We ran DFT-HSE06 on TaRuAl (Cmcm) and found that its heat of formation is -0.6 eV per atom.

When delafossite cuprous aluminate (R3̄m) (ε_[112̄0] = +1.6%, uniaxial) is calculated with DFT-HSE06, the calculated minimum vertical band gap is 4.008 eV.